First-principles data

low-density a-InGaZnO₄ (ρ = 4.75 g/cm³), O atom (bonded to 1 Ga and 2 Zn; 3.13 Å from the defect) at interstitial H (charge -1; as H on metal; nearest metals Zn at 1.6 Å, Zn at 1.7 Å, Ga at 3.7 Å, In at 3.8 Å and Zn at 3.9 Å) by DFT (r2SCAN) (remark: not checked against measurements; a learned potential made the glass; usually not the lowest form at this charge; includes a lasting rearrangement of the glass; without the cell's charged background, about 0.2 eV higher per unit of positive charge; with the core hole its sign may differ) => initial-state ΔBE(O 1s) vs. the O mean in the defect-free film -0.29 eV, defect-induced initial-state shift in the O 1s binding energy of the same atom -0.16 eV
a shorted capacitor of tetragonal (P4mm) BaTiO3 (001) between Ir-ended IrAl(001) electrodes, 16 cation planes thick, ending in TiO2 below and BaO above, CsCl-type IrAl strained to fit the film, abrupt single-domain model, polarized toward the top interface by PBEsol on r2SCAN+rVV10 geometries (remark: not checked against measurements; the electrode is strained by up to 6.2%; a band edge may be pinned at the Fermi level) => normal component of the electric field within the film (negative if directed against the polarisation) 1.2 MV/cm
gaseous GaMeEt⁺, singlet, cation of: ethyl(methyl)gallium by ωB97X-D3(BJ) => ZPVE 2.766 eV
amorphous SiO2 with 4.1 OH per nm², reaction O-H* + AlEt3 → O-AlEt2* + C2H6 (AlEt3 = triethylaluminium) at a full inhibitor layer of (dimethylamino)trimethylsilane (bound by SiMe3(NMe2) + H* → SiC3H9* + C2H7N; 2.8 per nm²), less one molecule per cell,, 1.45 nm² cell, gas at 10 Pa by transition-state theory on HSE06-D3(BJ)//r2SCAN+rVV10 (remark: not checked against measurements; one patch of a glass that a learned potential made; the slab has a lower form; with estimated vibrations) => base-10 logarithm of the per-site net rate in s⁻¹ at 150 °C, assuming no competing reactions 2.0, base-10 logarithm of the per-site net rate in s⁻¹ at 250 °C, assuming no competing reactions 1.2, base-10 logarithm of the per-site net rate in s⁻¹ at 350 °C, assuming no competing reactions 0.6
Ge(OH)₄ → Ge(OH)₃ + OH (gas phase) by CCSD(T)//ωB97X-D3(BJ) (remark: not checked against measurements) => D_0 4.61 eV
porous organosilicate glass (SiCOH) with two methyl groups to three Si (modelled as Si27C18O45H54), one CH4 molecule, at one cell's bottleneck, centred 2.71 Å from the nearest atom of the undisturbed glass, closest contact H to H 2.41 Å, at the transition state by r2SCAN+rVV10 (remark: the glass is a bond-switching model; the gas only turns or shifts at the saddle; one of the path's saddles is unconfirmed, so the barrier may be too low; a lower path may be missing) => 7th highest guest harmonic frequency in the frozen-host approximation 1320 cm⁻¹, 8th highest guest harmonic frequency in the frozen-host approximation 1320 cm⁻¹, 9th highest guest harmonic frequency in the frozen-host approximation 1310 cm⁻¹, 10th highest guest harmonic frequency in the frozen-host approximation 210 cm⁻¹, 11th highest guest harmonic frequency in the frozen-host approximation 140 cm⁻¹
wurtzite AlN with 18.8% Be on the cation sublattice compensated by V_N on 6.25% of N sites, fully relaxed, single Al₃₉Be₉N₄₅ SQS by hybrid DFT (HSE06) (remark: this method missed its lab check) => calculated band gap (counting any defect levels) 3.44 eV
one W atom replacing one Si atom 5.3 Å under the Si-terminated (021) face of ZrSi₂, axes c < a < b, W relaxes off the site by BEEF-vdW on rescaled rev-vdW-DF2 geometries (remark: the same calculation in rev-vdW-DF2 missed its lab check on pure metals) => substitutional formation energy E_form (W supplied by solid tungsten, Si removed to solid silicon) 3.16 eV
beta-Ga2O3 [C2/m], Be on Ga's site next to a vacancy of Ga, in the lowest form on its migration path by DFT (PBEsol) (remark: the pair may not be bound; a rival form or path lies close; not checked against measurements) => minimum eigenvalue of the elastic dipole tensor P(q = -4), electron chemical potential at the VBM (positive for a defect that expands the host) -5.5 eV, second-largest principal value of the elastic dipole tensor Pij at q = -4 with the Fermi level at the valence band edge (positive sign for expansion) -2.8 eV, maximum eigenvalue of the elastic dipole tensor Pij for q = -4 and EF = E_VBM (positive = expansive) 1.0 eV
gas-phase dissociative ionization e⁻ + Ga(CH2SiMe3)Cl2 → Ga(CH2SiMe3)Cl + Cl⁺ + 2 e⁻ by B2GP-PLYP-D3(BJ)//ωB97X-D3(BJ) (remark: not checked against measurements) => thermodynamic threshold (T = 0 K) 17.24 eV
ScF₃ in its bulk form [Pm-3m], etch reaction ScF3(s) + pyridine(g) → ScF3(py)(g) (py = pyridine) by rev-vdW-DF2//r2SCAN+rVV10 (remark: only r2SCAN+rVV10 has a lab check's verdict) => overall energy of reaction per atom etched 1.73 eV
(0001)-oriented α-Al₂O₃ with 5.1 HF/nm² adsorbed on a previously adsorbate-free surface, reaction HF(g) → HF(surface, split or whole), 1.37 nm² surface cell by r2SCAN+rVV10 (remark: not checked against measurements; a rebuilt layer, which a real surface needn't reach) => coverage-averaged reaction energy, 0 → this coverage -2.33 eV, avg. reaction energy, initial coverage 2.9 nm⁻², final coverage as stated -2.27 eV
monoclinic HfO2 [P21/c], Si on Hf's site next to a vacancy of O, charge +1, spin 1/2, on the O site with 3 Hf at a mean 2.08 Å, about C1 symmetry, nucleus: Hf with 6 O at 2.02 to 2.29 Å, 3.8 Å from the atom with the most spin by hybrid DFT (HSE06) (remark: hardly checked against measurements for such a metal; this charge is never the stable one; the orbital term is left out, and may be large; the isotropic part lacks core polarization) => Hf-177 isotropic HFCC 238 MHz, ¹⁷⁷Hf dipolar HFC A_dip (A∥ = A_iso + 2A_dip) 10.8 MHz
reaction Ru(CH3)Cp(CO)* → Ru(CH3)(CO)* + (Cp)* on Ru(0001) by optB88-vdW//rev-vdW-DF2 (remark: this method puts whole depositions too far uphill) => ΔrE for separately adsorbed species -0.69 eV
Ge(100)-(2×1), with one H on each dimer atom, etch step (*Ge)2(*GeH)GeF + HF(g) + H2O(g) → (*Ge)2GeF2 + *GeH2 + H2O(g) (HF breaking the Ge-Ge dimer bond, with H2O as the proton's relay), 1.28 nm² cell by transition-state theory on HSE06-D3(BJ)//r2SCAN+rVV10 (remark: r2SCAN+rVV10 missed its lab check on barriers) => common logarithm of the rate coefficient in s⁻¹ for crossing the barrier from the adsorbed state at 25 °C -10.0, common logarithm of the rate coefficient in s⁻¹ for crossing the barrier from the adsorbed state at 250 °C -0.8, common logarithm of the rate coefficient in s⁻¹ for crossing the barrier from the adsorbed state at 600 °C 4.0
gaseous MoF4(NH2), name: amidotetrafluoromolybdenum by ωB97M-V//ωB97X-D3(BJ) => weight of Mo-centered 4d orbitals in the vertical-ionization hole orbital 68 %, weight of F-centered 2p orbitals in the vertical-ionization hole orbital 24 %, portion of the vertically ionised orbital falling outside the shells occupied in the free atoms 5 %, RMS radius of the orbital vacated by vertical ionization 1.3 Å
isolated neutral Ni–Au atom pair, lowest state found, referenced to the free atoms by scalar-relativistic PBE0 (remark: not checked against measurements) => pair potential V(r) at r = 1.4 Å 25.86 eV, pair potential V(r) at r = 1.5 Å 15.67 eV, pair potential V(r) at r = 1.6 Å 9.006 eV, pair potential V(r) at r = 1.8 Å 1.854 eV, pair potential V(r) at r = 2 Å -1.033 eV, pair potential V(r) at r = 2.2 Å -2.064 eV
boron incorporated at one Si lattice site 3.1 Å beneath the Si-terminated (111) surface of TiSi₂ (C54), boron atom shifts off its nominal site on relaxing, crystal axes a < b < c by RPBE on rescaled rev-vdW-DF2 geometries (remark: the same calculation in rev-vdW-DF2 missed its lab check on pure metals; the clean surface is partly reconstructed) => E_subst for B replacing Si, with μ(B) = E(BH₃, gas) − (3/2)E(H₂, gas) and μ(Si) = E(solid Si) per atom 0.63 eV, ΔE_seg (this site minus the equivalent site at 4.4 Å depth) 0.07 eV
cubic copper [Fm3̄m, no. 225], suspended (110)-oriented film, 3.03 nm in thickness,, 24-layer slab at 300 K, current in the [11̄0] direction by RPBE on rescaled r2SCAN geometries (remark: not checked against measurements) => width-normalised ballistic conductance for a chemical potential shift of -0.2 eV 44.1 G₀/nm, width-normalised ballistic conductance for a chemical potential shift of -0.1 eV 44.1 G₀/nm, width-normalised ballistic conductance for a chemical potential shift of +0.1 eV 44.3 G₀/nm, width-normalised ballistic conductance for a chemical potential shift of +0.2 eV 45.2 G₀/nm
hydroxylated monoclinic ZrO2(-111), with 4.5 bridging OH per nm², reaction Si(nPr)(OMe)3 → Si(nPr)(OMe)2* + OMe* (Si(nPr)(OMe)3 = trimethoxy(propyl)silane), 1.33 nm² cell by r2SCAN+rVV10 => d_Si-O (new bond, product state) 1.69 Å, d_O-Zr (new bond, product state) 2.01 Å
SiIN(CH₃)₂/t-MoSi₂(112) (Si-terminated) by rev-vdW-DF2 (remark: some starts fell apart, so it may be short-lived) => Bader charge on the adsorbate (net) -0.37 e, adsorbate-induced work function change, one adsorbate per 1.24 nm² -0.60 eV, wavenumber of the stiffest harmonic adsorbate mode 3028 cm⁻¹
gallium monoarsenide, silicon substitutional on gallium (SiGa) by DD-RSH-CAM + a hydrogenic model with r2SCAN's band mass (remark: spin-orbit coupling matters here, and is left out; not converged with the cell's size; this method missed its lab check) => E(0/+1) - E_VBM 1.57 eV, donor ionization energy (0/+1) 0.00 eV; vs expt.: GaAs (F-43m): defect level below the conduction band = 5.85 meV (for Si, donor on Ga site, ground state); GaAs (cubic, F-43m): defect level below the conduction band = 6 meV (for Si, 298 K, donor)
AlMe3 adsorbed on hydroxylated anatase TiO2(001), with 4.7 terminal OH per nm², coverage 0.78 per nm², reacted: split into AlCH3 (on O) and C2H6 (unbound), 2 Al-C bonds opened and 1 C-C bond formed by r2SCAN+rVV10 (remark: not checked against measurements; electrons probably enter the slab's conduction band, so it's sensitive to the cell and method; the real surface's reconstruction is left out; counts from the monomer, though the vapour can be largely dimers; other products may be lower) => reactive adsorption energy from the gas (negative if exothermic) -2.45 eV
a parallel bilayer of MoS2 in AbA AbA stacking, at +4% biaxial strain, sites lettered from the bottom, anions in capitals by r2SCAN+rVV10 (remark: not checked against measurements) => total energy minus that of the AbA BcB stacking sequence 78.35 meV per unit cell, vertical separation between the closest atomic planes of neighboring layers 3.713 Å